Relaxed structures from a DFT study of Al on Y's site in Y2O3 (Ia-3)

They can include metastable forms and reference structures, such as a clean host or a free molecule. Learned potentials proposed many of the starting structures, and made any amorphous part.

A periodic cell (AlO96Y63, charge -1, net moment 1 μB), relaxed in HSE06:
160
Lattice="0 -10.6089 -10.6089 -10.6089 10.6089 0 10.6089 0 -10.6089" pbc="T T T"
O 6.799 -6.691 -20.176
O 9.594 -9.128 -19.85
O 1.391 -1.019 -19.69
Y 7.622 -5.303 -18.569
Y -2.291 0.001 -18.575
Y 5.311 -2.649 -18.22
Y 0.006 2.643 -18.217
O 9.227 -6.363 -17.396
O 3.927 -4.257 -17.402
O 1.384 1.037 -17.389
O 6.349 -6.798 -17.293
O 1.042 -3.802 -17.287
O -1.041 -1.491 -17.293
O 6.792 -3.926 -16.959
O 3.816 -1.386 -16.951
O -1.492 1.378 -16.954
Y 7.947 -7.614 -15.91
Y 5.309 -5.308 -15.916
Y 2.652 -3.004 -15.914
Y -2.653 -2.298 -15.91
Y -0.001 -0.001 -15.911
Y 5.312 -0.002 -15.905
Y 2.652 2.301 -15.907
Y 0 5.307 -15.9
O 3.817 -6.694 -14.862
O -1.491 -3.916 -14.868
O 9.118 -3.934 -14.864
O 1.489 -1.382 -14.875
O -3.856 1.381 -14.852
O 4.262 -3.818 -14.533
O -4.256 -1.491 -14.519
O 6.364 -1.483 -14.523
O 1.042 1.488 -14.53
O -1.056 3.8 -14.526
O 6.669 -6.362 -14.418
O 1.381 -4.264 -14.414
O -1.388 -1.037 -14.418
O 3.927 1.048 -14.416
O 3.787 -9.633 -14.287
Y 5.271 -7.967 -13.602
Y -0.004 -2.652 -13.613
Y -2.306 -5.309 -13.257
Y 2.999 -5.309 -13.264
Y -3.018 0 -13.253
Y 2.301 0.002 -13.261
Y 7.638 -0.002 -13.27
Y -2.307 5.305 -13.264
Y 0.044 -8.017 -13.007
Y -5.346 -2.639 -12.927
Y 5.309 -2.648 -12.913
Y -0.004 2.656 -12.908
O -6.838 -0.949 -12.199
O 1.392 -6.42 -12.115
O 6.673 -4.26 -12.1
O -3.935 -4.241 -12.105
O 3.927 -1.042 -12.101
O -1.398 1.049 -12.111
O 1.38 4.276 -12.116
O 1.725 -9.466 -11.994
O 4.266 -6.793 -11.987
O -1.04 -3.817 -11.989
O 1.041 -1.486 -12.014
O -4.279 1.495 -11.99
O 6.371 1.489 -11.994
O 4.26 3.828 -11.993
O -1.081 6.761 -12.003
O -1.482 -6.689 -11.66
O 3.811 -3.928 -11.664
O 6.804 -1.377 -11.658
O 1.487 1.39 -11.663
O -3.873 -1.372 -11.647
O -1.488 3.919 -11.645
Y 2.672 -7.657 -10.661
Y -5.298 -5.301 -10.611
Y 0 -5.317 -10.607
Y 5.3 -5.297 -10.606
Y -2.642 -2.995 -10.597
Y -7.994 -2.305 -10.609
Y 2.648 -2.3 -10.616
Y -5.346 0.021 -10.624
Y -0.009 0.001 -10.618
Y 5.302 0.003 -10.599
Y -2.66 2.304 -10.609
Y 7.987 2.303 -10.616
Y 2.656 2.998 -10.604
Y 0.004 5.316 -10.617
Y -2.643 7.609 -10.616
O 1.505 -3.93 -9.563
O -1.485 -1.373 -9.572
O -6.823 1.376 -9.557
O 3.816 1.376 -9.558
O -3.82 3.925 -9.563
O -1.483 9.237 -9.57
O 1.498 6.68 -9.541
O 1.06 -6.842 -9.261
O -4.253 -3.815 -9.227
O -6.342 -1.481 -9.248
O 4.262 -1.504 -9.227
O 1.389 -1.017 -9.204
O -1.06 1.497 -9.241
O 1.045 3.821 -9.242
O -6.696 4.235 -9.15
O -4.254 6.792 -9.231
O -1.369 -4.265 -9.12
O -3.954 1.042 -9.135
O 6.695 1.042 -9.121
O 3.93 4.258 -9.117
O -1.378 6.353 -9.12
Y 5.298 2.632 -8.297
Y -5.31 2.655 -8.303
Y 0.005 7.965 -8.31
Y 0.067 -2.596 -8.239
Y 2.3 -5.317 -7.956
Y -3.002 5.306 -7.955
Y 2.307 5.306 -7.957
Y 2.956 -0.061 -7.902
Y -7.603 -0.006 -7.94
Y -2.311 -0.001 -7.945
Y -0.007 2.655 -7.614
Y -5.295 7.961 -7.602
O 1.4 1.121 -6.858
O -3.948 -1.036 -6.792
O -1.388 4.27 -6.789
O -6.71 6.373 -6.792
O -3.909 9.581 -6.776
O 1.022 -3.906 -6.687
O -1.122 -1.496 -6.699
O -6.344 1.492 -6.677
O -4.266 3.817 -6.688
O 4.272 1.472 -6.645
O -1.477 1.372 -6.364
O -9.118 3.898 -6.351
O 1.491 3.959 -6.358
O 3.907 -1.391 -6.322
O -3.816 6.688 -6.349
Y -2.632 -2.307 -5.298
Y 0.128 -0.037 -5.319
Y 2.613 2.322 -5.307
Y -2.64 2.99 -5.308
Y -5.323 5.322 -5.301
Y -0.005 5.303 -5.304
Y -8.013 7.717 -5.335
Y -5.323 10.592 -5.282
O -3.809 1.378 -4.256
O -6.804 3.931 -4.258
O 0.927 1.656 -4.123
O -1.07 3.838 -3.918
O -6.345 6.806 -3.929
O -1.328 -1.055 -3.824
O 1.743 -1.138 -3.815
O -3.934 4.262 -3.817
O -9.225 6.424 -3.826
Y -5.299 2.658 -2.997
Y 0.042 -2.604 -2.927
Y -7.612 5.333 -2.669
Al 2.587 0.019 -2.643
O -1.335 1.039 -1.496
O -9.743 8.884 -1.141
O -6.795 6.709 -1.047
Y -10.564 10.56 -0.05

A periodic cell (AlO96Y63), relaxed in HSE06:
160
Lattice="0 -10.6089 -10.6089 -10.6089 10.6089 0 10.6089 0 -10.6089" pbc="T T T"
O 6.801 -6.688 -20.175
O 9.594 -9.127 -19.848
O 1.389 -1.024 -19.696
Y 7.616 -5.304 -18.566
Y -2.297 0.003 -18.576
Y 5.314 -2.648 -18.221
Y 0.006 2.651 -18.218
O 9.235 -6.343 -17.395
O 3.93 -4.258 -17.403
O 1.383 1.049 -17.39
O 6.356 -6.793 -17.294
O 1.043 -3.809 -17.287
O -1.055 -1.488 -17.295
O 6.801 -3.921 -16.956
O 3.825 -1.385 -16.955
O -1.495 1.383 -16.956
Y 7.949 -7.611 -15.909
Y 5.309 -5.307 -15.914
Y 2.652 -3.004 -15.915
Y -2.661 -2.299 -15.914
Y -0.004 0.001 -15.913
Y 2.651 2.306 -15.909
O 3.815 -6.703 -14.866
O -1.491 -3.914 -14.874
O 9.127 -3.921 -14.863
O 1.485 -1.382 -14.872
O -3.878 1.374 -14.868
O 4.26 -3.823 -14.533
O -4.278 -1.494 -14.529
O 6.37 -1.489 -14.529
O 1.042 1.489 -14.529
O -1.044 3.816 -14.533
O 6.671 -6.368 -14.415
O 1.379 -4.266 -14.415
O -1.396 -1.037 -14.422
O 3.926 1.045 -14.421
O 3.763 -9.647 -14.302
Y 5.266 -7.97 -13.604
Y -0.006 -2.652 -13.614
Y -2.306 -5.305 -13.26
Y 2.998 -5.31 -13.266
Y -3.024 0 -13.261
Y 2.301 0 -13.261
Y 7.626 0 -13.261
Y -2.306 5.305 -13.263
Y 0.034 -7.999 -12.986
Y 5.308 -2.653 -12.916
Y -5.343 -2.639 -12.918
Y -0.006 2.651 -12.909
O -6.846 -0.962 -12.221
O 1.391 -6.414 -12.108
O 6.674 -4.26 -12.099
O -3.938 -4.241 -12.107
O 3.926 -1.045 -12.101
O -1.396 1.037 -12.101
O 1.379 4.266 -12.107
O 1.72 -9.467 -12.013
O 4.263 -6.795 -11.987
O -1.044 -3.816 -11.99
O 1.042 -1.489 -11.994
O -4.278 1.494 -11.994
O 6.37 1.489 -11.994
O 4.26 3.823 -11.99
O -1.076 6.764 -11.999
O -1.482 -6.688 -11.66
O 3.807 -3.929 -11.659
O -3.879 -1.374 -11.655
O 6.801 -1.378 -11.658
O 1.485 1.382 -11.651
O -1.491 3.914 -11.649
Y 2.674 -7.656 -10.659
Y -5.299 -5.302 -10.609
Y 0.003 -5.328 -10.62
Y 5.302 -5.301 -10.609
Y -2.66 -2.998 -10.614
Y -7.995 -2.309 -10.611
Y 2.651 -2.306 -10.614
Y -5.348 0.023 -10.625
Y -0.004 -0.001 -10.61
Y 5.315 0.002 -10.614
Y -2.661 2.299 -10.608
Y 7.987 2.302 -10.614
Y 2.652 3.004 -10.607
Y -0.003 5.309 -10.61
Y -2.646 7.608 -10.614
O 1.493 -3.936 -9.561
O -1.495 -1.383 -9.567
O -6.821 1.378 -9.559
O 3.825 1.385 -9.567
O -3.821 3.922 -9.562
O -1.482 9.237 -9.575
O 1.492 6.676 -9.546
O 1.062 -6.835 -9.258
O -6.341 -1.481 -9.254
O -4.253 -3.816 -9.229
O 4.265 -1.492 -9.235
O -1.055 1.488 -9.227
O 1.043 3.809 -9.235
O -4.265 6.794 -9.226
O -1.374 -4.266 -9.128
O 1.383 -1.049 -9.133
O -3.947 1.033 -9.132
O 6.695 1.044 -9.124
O -6.7 4.244 -9.142
O 3.93 4.258 -9.12
O -1.383 6.353 -9.119
Y 0.006 -2.651 -8.304
Y 5.314 2.648 -8.302
Y -5.309 2.652 -8.304
Y 0.002 7.963 -8.308
Y 2.309 -5.304 -7.957
Y 3.003 0.005 -7.972
Y -3.001 5.304 -7.957
Y 2.308 5.304 -7.957
Y -7.606 -0.005 -7.942
Y -2.297 -0.003 -7.946
Y 0.002 2.646 -7.606
Y -5.309 7.957 -7.61
O -3.914 -1.045 -6.79
O 1.389 1.024 -6.827
O -1.383 4.256 -6.795
O -6.7 6.365 -6.772
O -3.947 9.576 -6.782
O 1.062 -3.774 -6.656
O -1.015 -1.482 -6.675
O -6.344 1.492 -6.678
O 4.268 1.481 -6.66
O -4.265 3.815 -6.687
O 3.788 -1.378 -6.354
O -9.116 3.936 -6.353
O 1.492 3.932 -6.367
O -3.821 6.687 -6.352
O -1.482 1.371 -6.339
Y 0.003 -5.281 -5.294
Y -2.622 -2.302 -5.3
Y -5.294 -0.002 -5.299
Y 0.043 0.049 -5.252
Y 5.261 -0.023 -5.289
Y 2.614 2.309 -5.303
Y -2.646 3 -5.3
Y -5.307 5.301 -5.304
Y -0.003 5.3 -5.303
Y -7.935 7.656 -5.255
O -3.808 1.378 -4.256
O -6.802 3.929 -4.254
O 0.896 1.694 -4.123
O 1.72 -1.142 -3.9
O -1.076 3.845 -3.914
O -6.346 6.795 -3.927
O -1.34 -1.042 -3.809
O -3.935 4.26 -3.815
O -9.218 6.414 -3.806
Y -5.301 2.653 -2.997
Y 0.034 -2.611 -2.927
Al 2.57 0 -2.653
Y -7.611 5.31 -2.648
O -1.34 1.042 -1.495
O -9.714 8.913 -1.18
O -6.794 6.703 -1.048
Y -10.566 10.56 -0.052

A periodic cell (AlO96Y63, charge +1, net moment 1 μB), relaxed in HSE06:
160
Lattice="0 -10.6089 -10.6089 -10.6089 10.6089 0 10.6089 0 -10.6089" pbc="T T T"
O 6.8 -6.687 -20.175
O 9.596 -9.131 -19.848
O 1.382 -1.027 -19.705
Y 7.614 -5.303 -18.564
Y -2.294 0 -18.569
Y 5.307 -2.648 -18.228
Y 0.004 2.651 -18.215
O 9.232 -6.339 -17.392
O 3.93 -4.26 -17.404
O 1.38 1.049 -17.39
O 6.353 -6.792 -17.293
O 1.043 -3.824 -17.286
O -1.054 -1.494 -17.295
O 6.797 -3.92 -16.959
O 3.819 -1.385 -16.962
O -1.498 1.381 -16.954
Y 7.948 -7.611 -15.909
Y 5.317 -5.298 -15.913
Y 2.654 -3.003 -15.915
Y -2.654 -2.31 -15.914
Y -0.003 -0.001 -15.91
Y 2.649 2.307 -15.908
O 3.825 -6.702 -14.878
O -1.49 -3.941 -14.871
O 9.122 -3.916 -14.86
O 1.485 -1.386 -14.869
O -3.888 1.371 -14.866
O 4.257 -3.823 -14.531
O -4.276 -1.497 -14.532
O 6.364 -1.49 -14.529
O 1.041 1.487 -14.529
O -1.044 3.821 -14.533
O 6.671 -6.369 -14.411
O 1.379 -4.272 -14.416
O -1.396 -1.05 -14.421
O 3.925 1.046 -14.423
O 3.717 -9.633 -14.332
Y 5.273 -7.965 -13.601
Y -0.003 -2.653 -13.61
Y -2.311 -5.298 -13.254
Y 2.999 -5.303 -13.266
Y -3.02 -0.002 -13.262
Y 2.301 0 -13.262
Y 7.619 0.001 -13.263
Y -2.306 5.304 -13.261
Y -0.023 -7.939 -12.863
Y 5.305 -2.651 -12.915
Y -5.333 -2.646 -12.922
Y -0.006 2.652 -12.911
O -6.837 -0.96 -12.233
O 1.685 -9.444 -12.137
O 1.386 -6.389 -12.079
O 6.675 -4.259 -12.098
O -3.93 -4.247 -12.115
O 3.924 -1.045 -12.099
O -1.397 1.038 -12.101
O 1.379 4.268 -12.11
O 4.262 -6.787 -11.991
O -1.048 -3.817 -11.986
O 1.039 -1.491 -11.99
O -4.281 1.493 -11.996
O 6.363 1.487 -11.993
O 4.26 3.825 -11.993
O -1.071 6.772 -11.997
O 3.805 -3.928 -11.658
O -3.879 -1.375 -11.657
O 6.801 -1.379 -11.658
O -1.487 -6.682 -11.644
O 1.483 1.382 -11.65
O -1.491 3.917 -11.648
Y 0.019 10.537 -10.653
Y 2.688 -7.622 -10.643
Y -5.302 -5.302 -10.611
Y 0.003 -5.301 -10.595
Y 5.308 -5.296 -10.611
Y -2.664 -2.993 -10.612
Y -7.992 -2.316 -10.609
Y 2.652 -2.304 -10.616
Y -5.346 0.023 -10.626
Y -0.006 0.002 -10.614
Y 5.312 -0.002 -10.616
Y -2.662 2.304 -10.613
Y 7.966 2.292 -10.595
Y 2.654 3.002 -10.612
Y -0.002 5.306 -10.611
Y -2.65 7.605 -10.613
O 1.491 -3.929 -9.553
O -1.5 -1.38 -9.561
O -6.838 1.378 -9.58
O 3.824 1.384 -9.564
O -3.824 3.921 -9.561
O -1.478 9.233 -9.578
O 1.496 6.676 -9.546
O 1.06 -6.827 -9.251
O -6.345 -1.479 -9.26
O -4.255 -3.815 -9.233
O 4.263 -1.493 -9.232
O -1.062 1.488 -9.221
O 1.046 3.807 -9.231
O -4.262 6.791 -9.225
O -1.377 -4.257 -9.121
O 1.38 -1.041 -9.125
O -3.953 1.033 -9.133
O 6.696 1.041 -9.121
O -6.703 4.245 -9.145
O 3.931 4.259 -9.122
O -1.38 6.35 -9.117
Y 0.007 -2.653 -8.311
Y -5.311 2.652 -8.304
Y 5.322 2.655 -8.313
Y 0.002 7.956 -8.303
Y -2.313 -0.003 -7.962
Y 3.006 -0.004 -7.981
Y -2.994 5.298 -7.957
Y 2.312 5.305 -7.962
Y 2.307 -5.304 -7.948
Y -7.614 -0.004 -7.946
Y 0.006 2.642 -7.611
Y -5.303 7.951 -7.613
O -3.916 -1.047 -6.792
O 1.4 1.028 -6.789
O -1.375 4.241 -6.787
O -6.698 6.363 -6.768
O -3.943 9.569 -6.78
O 1.064 -3.766 -6.656
O -1.016 -1.489 -6.675
O -6.349 1.49 -6.686
O 4.286 1.484 -6.669
O -4.258 3.803 -6.687
O 3.791 -1.378 -6.355
O 1.502 3.912 -6.356
O -3.817 6.68 -6.354
O -1.457 1.353 -6.325
O -9.119 3.941 -6.347
Y 2.708 2.327 -5.367
Y -0.002 -5.278 -5.292
Y -2.647 -2.312 -5.295
Y -5.303 -0.002 -5.303
Y 0.009 -0.043 -5.326
Y -2.648 2.985 -5.302
Y -5.298 5.295 -5.303
Y 0.008 5.299 -5.305
Y -7.921 7.642 -5.272
Y -5.33 10.57 -5.294
O -3.811 1.375 -4.261
O -6.795 3.93 -4.255
O 0.845 1.77 -4.107
O 1.679 -1.061 -3.929
O -1.022 3.782 -3.909
O -6.34 6.794 -3.931
O -1.346 -1.038 -3.823
O -3.91 4.251 -3.819
O -9.214 6.442 -3.806
Y -5.303 2.651 -2.998
Y 0.023 -2.611 -2.924
Al 2.586 -0.028 -2.652
Y -7.611 5.312 -2.65
O -1.358 1.045 -1.474
O -9.684 8.936 -1.205
O -6.789 6.705 -1.052

A periodic cell (AlO96Y63, charge +2, net moment 2 μB), relaxed in HSE06:
160
Lattice="0 -10.6089 -10.6089 -10.6089 10.6089 0 10.6089 0 -10.6089" pbc="T T T"
Y 10.595 -10.586 -21.186
O 6.796 -6.686 -20.171
O 9.594 -9.122 -19.845
O 1.395 -1.027 -19.741
Y 7.611 -5.303 -18.565
Y -2.312 0.002 -18.551
Y 5.314 -2.653 -18.216
Y 0.006 2.655 -18.206
O 9.229 -6.347 -17.398
O 3.93 -4.258 -17.401
O 1.377 1.043 -17.396
O 6.35 -6.791 -17.288
O 1.046 -3.819 -17.289
O -1.06 -1.493 -17.298
O 6.796 -3.92 -16.96
O 3.819 -1.382 -16.965
O -1.503 1.38 -16.956
Y 7.944 -7.614 -15.91
Y 0.011 -5.306 -15.913
Y 5.314 -5.296 -15.911
Y 2.655 -2.999 -15.91
Y -2.655 -2.313 -15.909
Y -0.005 -0.002 -15.904
Y 2.65 2.307 -15.905
O 3.83 -6.702 -14.873
O -1.49 -3.942 -14.872
O 9.117 -3.92 -14.876
O 1.483 -1.384 -14.869
O -3.892 1.374 -14.863
O 4.258 -3.824 -14.527
O -4.281 -1.494 -14.53
O 6.357 -1.487 -14.531
O 1.039 1.491 -14.532
O -1.047 3.823 -14.537
O 6.679 -6.361 -14.402
O 1.38 -4.272 -14.413
O -1.399 -1.05 -14.419
O 3.923 1.048 -14.425
O 3.716 -9.625 -14.319
Y 5.282 -7.953 -13.597
Y -0.002 -2.653 -13.607
Y -2.31 -5.296 -13.256
Y 3 -5.303 -13.262
Y -3.018 0.001 -13.261
Y 2.301 0.001 -13.261
Y 7.611 0.001 -13.261
Y -2.31 5.299 -13.266
Y -0.034 -7.941 -12.861
Y -5.327 -2.653 -12.925
Y 5.304 -2.648 -12.913
Y -0.002 2.656 -12.915
O -6.892 -0.98 -12.203
O 1.637 -9.535 -12.1
O 1.39 -6.417 -12.078
O -3.93 -4.245 -12.12
O 6.701 -4.248 -12.093
O 3.923 -1.045 -12.097
O -1.399 1.053 -12.103
O 1.38 4.275 -12.109
O 4.269 -6.783 -11.986
O -1.047 -3.82 -11.985
O 1.039 -1.488 -11.99
O -4.281 1.497 -11.992
O 6.357 1.49 -11.991
O 4.258 3.827 -11.995
O -1.015 6.837 -12.003
O 3.813 -3.928 -11.657
O -3.891 -1.371 -11.659
O 6.799 -1.373 -11.653
O 1.483 1.387 -11.653
O -1.492 -6.686 -11.646
O -1.49 3.945 -11.65
Y 2.704 -7.606 -10.623
Y -0.001 -5.303 -10.597
Y 5.319 -5.288 -10.611
Y -2.665 -2.992 -10.612
Y 2.65 -2.304 -10.616
Y -5.328 0.04 -10.618
Y -0.005 0.005 -10.618
Y 5.303 -0.001 -10.612
Y -2.655 2.316 -10.613
Y 7.94 2.302 -10.599
Y 2.655 3.002 -10.612
Y 0.01 5.309 -10.609
Y -2.649 7.624 -10.61
Y -7.901 -2.336 -10.543
O 1.489 -3.933 -9.559
O -1.503 -1.377 -9.566
O -6.833 1.38 -9.576
O 3.819 1.385 -9.557
O -3.818 3.929 -9.558
O 1.507 6.696 -9.554
O -1.458 9.256 -9.585
O -6.327 -1.481 -9.25
O 1.063 -6.833 -9.249
O -4.259 -3.815 -9.234
O 4.258 -1.491 -9.225
O -1.06 1.495 -9.224
O 1.045 3.822 -9.233
O -4.252 6.805 -9.225
O -1.38 -4.259 -9.124
O 1.377 -1.041 -9.126
O -3.95 1.041 -9.136
O 6.693 1.045 -9.118
O -6.697 4.252 -9.145
O 3.93 4.261 -9.121
O -1.371 6.367 -9.124
Y 0.006 -2.652 -8.316
Y -5.303 2.66 -8.299
Y 5.314 2.656 -8.306
Y 0.006 7.962 -8.297
Y 2.306 -5.303 -7.957
Y -2.312 0.001 -7.971
Y 2.999 -0.005 -7.978
Y -2.986 5.306 -7.956
Y 2.316 5.306 -7.957
Y -7.61 0.008 -7.935
Y 0.006 2.65 -7.616
Y -5.303 7.952 -7.614
O -3.915 -1.042 -6.795
O 1.395 1.029 -6.781
O -1.371 4.245 -6.789
O -6.697 6.36 -6.768
O -3.95 9.571 -6.777
O 1.063 -3.773 -6.664
O -1.015 -1.484 -6.677
O -6.35 1.494 -6.688
O 4.281 1.484 -6.663
O -4.252 3.807 -6.688
O -9.12 3.936 -6.353
O 1.507 3.916 -6.36
O -3.818 6.682 -6.355
O 3.776 -1.377 -6.336
O -1.458 1.356 -6.329
Y 2.708 2.339 -5.37
Y -0.001 -5.303 -5.316
Y -2.669 -2.299 -5.314
Y -5.306 0.004 -5.301
Y -0.014 -0.02 -5.336
Y -2.649 2.988 -5.303
Y -5.29 5.29 -5.302
Y -7.905 7.609 -5.291
Y -5.328 10.572 -5.295
O -3.81 1.376 -4.26
O -6.796 3.931 -4.256
O 0.849 1.771 -4.102
O -1.015 3.774 -3.91
O -6.34 6.786 -3.927
O 1.636 -1.069 -3.811
O -1.366 -1.039 -3.847
O -3.908 4.251 -3.82
O -9.219 6.42 -3.835
Y -0.034 -2.665 -3.051
Y -5.305 2.651 -3
Al 2.609 0.002 -2.651
Y -7.609 5.306 -2.651
O -1.366 1.041 -1.457
O -9.758 8.842 -1.202
O -6.779 6.705 -1.04
Y -5.295 5.299 -0.002

A periodic cell (AlO96Y63, charge +1, net moment 1 μB), relaxed in HSE06:
160
Lattice="0 -10.6089 -10.6089 -10.6089 10.6089 0 10.6089 0 -10.6089" pbc="T T T"
O 6.796 -6.689 -20.173
O 9.591 -9.12 -19.849
O 1.398 -1.028 -19.734
Y 7.612 -5.306 -18.569
Y -2.315 0.003 -18.562
Y 5.32 -2.655 -18.211
Y 0.006 2.653 -18.213
O 9.23 -6.352 -17.403
O 3.929 -4.259 -17.402
O 1.378 1.041 -17.399
O 6.352 -6.794 -17.29
O 1.045 -3.807 -17.293
O -1.063 -1.488 -17.302
O 6.798 -3.922 -16.958
O 3.823 -1.384 -16.96
O -1.502 1.379 -16.963
Y 7.943 -7.616 -15.912
Y 5.305 -5.307 -15.913
Y 2.652 -3.002 -15.912
Y -2.663 -2.304 -15.911
Y -0.008 -0.002 -15.91
Y 2.65 2.304 -15.908
O 3.819 -6.705 -14.863
O -1.493 -3.917 -14.876
O 9.12 -3.927 -14.88
O 1.482 -1.382 -14.874
O -3.88 1.375 -14.866
O 4.259 -3.825 -14.531
O -4.283 -1.494 -14.528
O 6.361 -1.487 -14.531
O 1.037 1.49 -14.534
O -1.049 3.817 -14.538
O 6.677 -6.362 -14.409
O 1.378 -4.268 -14.414
O -1.399 -1.039 -14.423
O 3.922 1.045 -14.425
O 3.77 -9.649 -14.291
Y 5.274 -7.963 -13.602
Y -0.007 -2.653 -13.612
Y -2.308 -5.304 -13.263
Y 2.996 -5.312 -13.265
Y -3.022 0.002 -13.262
Y 2.299 -0.001 -13.262
Y 7.617 -0.001 -13.261
Y -2.312 5.298 -13.27
Y 0.021 -7.999 -12.991
Y 5.304 -2.651 -12.917
Y -5.338 -2.645 -12.923
Y -0.005 2.653 -12.914
O -6.894 -0.976 -12.192
O 1.393 -6.442 -12.109
O 6.697 -4.252 -12.096
O -3.94 -4.24 -12.113
O 3.923 -1.046 -12.101
O -1.398 1.049 -12.103
O 1.377 4.271 -12.107
O 1.677 -9.548 -11.986
O 4.267 -6.794 -11.984
O -1.045 -3.821 -11.991
O 1.039 -1.487 -11.995
O -4.278 1.496 -11.991
O 6.362 1.49 -11.994
O 4.256 3.823 -11.993
O -1.024 6.827 -12.006
O -1.488 -6.693 -11.664
O 3.812 -3.93 -11.66
O -3.89 -1.371 -11.658
O 6.796 -1.375 -11.654
O 1.483 1.385 -11.655
O -1.492 3.941 -11.653
Y 0.007 -10.566 -10.589
Y 2.687 -7.642 -10.643
Y -0.004 -5.331 -10.623
Y 5.309 -5.295 -10.611
Y -2.662 -2.998 -10.615
Y 2.647 -2.307 -10.615
Y -5.332 0.039 -10.621
Y -0.005 0 -10.614
Y 5.304 0.002 -10.612
Y -2.656 2.31 -10.609
Y 7.96 2.312 -10.62
Y 2.652 3.003 -10.608
Y 0.006 5.31 -10.61
Y -2.65 7.624 -10.612
Y -7.903 -2.327 -10.548
O 1.489 -3.941 -9.568
O -1.5 -1.381 -9.57
O -6.819 1.377 -9.56
O 3.817 1.385 -9.562
O -3.818 3.929 -9.561
O 1.5 6.697 -9.559
O -1.459 9.256 -9.59
O 1.063 -6.843 -9.259
O -4.258 -3.817 -9.23
O -6.325 -1.485 -9.246
O 4.258 -1.491 -9.229
O -1.056 1.494 -9.229
O 1.041 3.823 -9.237
O -4.26 6.806 -9.228
O -1.379 -4.27 -9.132
O 1.378 -1.05 -9.134
O -3.945 1.039 -9.135
O 6.691 1.046 -9.122
O -6.699 4.246 -9.147
O 3.928 4.259 -9.12
O -1.377 6.368 -9.128
Y 0.002 -2.651 -8.309
Y 5.305 2.647 -8.296
Y -5.304 2.658 -8.302
Y 0.004 7.966 -8.303
Y 2.306 -5.305 -7.966
Y -2.295 0 -7.955
Y 2.993 0.004 -7.969
Y -2.996 5.311 -7.958
Y 2.31 5.303 -7.953
Y -7.605 0.004 -7.934
Y 0 2.653 -7.611
Y -5.313 7.957 -7.611
O -3.915 -1.041 -6.794
O 1.38 1.027 -6.819
O -1.382 4.259 -6.798
O -6.705 6.363 -6.77
O -3.955 9.576 -6.782
O 1.059 -3.782 -6.664
O -1.014 -1.478 -6.676
O -6.348 1.493 -6.682
O 4.262 1.479 -6.655
O -4.263 3.818 -6.69
O -9.12 3.929 -6.361
O 1.494 3.933 -6.369
O -3.826 6.688 -6.353
O 3.769 -1.378 -6.335
O -1.48 1.375 -6.337
Y 0.001 -5.308 -5.32
Y -2.645 -2.292 -5.32
Y -5.299 0.002 -5.299
Y 5.262 -0.023 -5.289
Y 0.017 0.072 -5.262
Y 2.615 2.315 -5.306
Y -2.651 3.004 -5.302
Y -5.302 5.296 -5.304
Y -0.004 5.302 -5.304
Y -7.922 7.621 -5.272
O -3.809 1.379 -4.257
O -6.806 3.927 -4.256
O 0.922 1.673 -4.101
O -1.072 3.837 -3.918
O -6.349 6.787 -3.924
O 1.683 -1.164 -3.778
O -1.36 -1.045 -3.832
O -3.935 4.258 -3.817
O -9.225 6.389 -3.836
Y -0.025 -2.67 -3.052
Y -5.305 2.651 -3
Al 2.584 0.028 -2.654
Y -7.611 5.303 -2.649
O -1.348 1.038 -1.483
O -9.765 8.839 -1.199
O -6.786 6.702 -1.037
Y -5.294 5.297 -0.002
